First-principles data

TlZnAsSe3 (P21/m) | r2SCAN+rVV10 | field gradient Vzz (Tl) 5.40 ×10²¹ V/m² | field gradient's asymmetry (Tl) 0.68 | field gradient Vzz (Zn) 0.90 ×10²¹ V/m² | field gradient's asymmetry (Zn) 0.17 | quadrupole coupling size (Zn) 2.64 MHz | highest NQR line (Zn) 0.788 MHz
SrYPt2Ga2 (P-3m1, #164) | r2SCAN | field gradient Vzz (Ga) 15.2 ×10²¹ V/m² | field gradient's asymmetry (Ga) 0.00 | quadrupole coupling size (Ga) 63.0 MHz | highest NQR line (Ga) 31.5 MHz
PbEu2S3 (P-3m1, #164) | r2SCAN+rVV10 | field gradient Vzz (Pb) 1.04 ×10²¹ V/m² | field gradient's asymmetry (Pb) 0.00 | field gradient Vzz (Eu) 0.68 ×10²¹ V/m² | field gradient's asymmetry (Eu) 0.00 | quadrupole coupling size (Eu) 14.8 MHz | highest NQR line (Eu) 4.44 MHz
Ba4Ge2Bi5 (P2/m, #10) | r2SCAN+rVV10 | field gradient Vzz (Ge) -10.8 ×10²¹ V/m² | field gradient's asymmetry (Ge) 0.47 | quadrupole coupling size (Ge) 51.0 MHz | highest NQR line (Ge) 8.34 MHz
NbPd6Ag5 (Cmmm, #65) | r2SCAN | field gradient Vzz (Nb) 2.15 ×10²¹ V/m² | field gradient's asymmetry (Nb) 0.90 | quadrupole coupling size (Nb) 16.7 MHz | highest NQR line (Nb) 2.58 MHz
Mn5FeO12 (C2/m) | r2SCAN+U+rVV10 | field gradient Vzz (Fe) 19.2 ×10²¹ V/m² | field gradient's asymmetry (Fe) 0.13
K3CrS3 (C2/m, #12) | r2SCAN+rVV10 | field gradient Vzz (Cr) -0.59 ×10²¹ V/m² | field gradient's asymmetry (Cr) 0.63 | quadrupole coupling size (Cr) 2.13 MHz | highest NQR line (Cr) 1.13 MHz
SrAgIrF6 (P-31c, #163) | r2SCAN | field gradient Vzz (Ag) 8.72 ×10²¹ V/m² | field gradient's asymmetry (Ag) 0.00 | field gradient Vzz (Sr) 8.61 ×10²¹ V/m² | field gradient's asymmetry (Sr) 0.00 | quadrupole coupling size (Sr) 63.5 MHz | highest NQR line (Sr) 10.6 MHz
gamma-ZrH (P42/mmc) | r2SCAN | field gradient Vzz (Zr) 6.99 ×10²¹ V/m² | field gradient's asymmetry (Zr) 0.02 | quadrupole coupling size (Zr) 29.7 MHz | highest NQR line (Zr) 8.92 MHz | field gradient Vzz (H) 0.09 ×10²¹ V/m² | field gradient's asymmetry (H) 0.00
La6ScAg5 (Cmmm, #65) | r2SCAN | field gradient Vzz (Sc) 2.06 ×10²¹ V/m² | field gradient's asymmetry (Sc) 1 | quadrupole coupling size (Sc) 11.0 MHz | highest NQR line (Sc) 2.10 MHz
LaPtAgAl2 (P4/nmm) | r2SCAN | field gradient Vzz (La) 9.60 ×10²¹ V/m² | field gradient's asymmetry (La) 0.00 | quadrupole coupling size (La) 47.8 MHz | highest NQR line (La) 10.3 MHz | field gradient Vzz (Ag) -1.85 ×10²¹ V/m² | field gradient's asymmetry (Ag) 0.00
Tl3Sb2AsTe6 (C2/m) | r2SCAN+rVV10 | field gradient Vzz (Sb) -1.26 ×10²¹ V/m² | field gradient's asymmetry (Sb) 0.16 | quadrupole coupling size (Sb) 16.6 MHz | highest NQR line (Sb) 4.95 MHz | field gradient Vzz (As) -1.15 ×10²¹ V/m² | field gradient's asymmetry (As) 0.55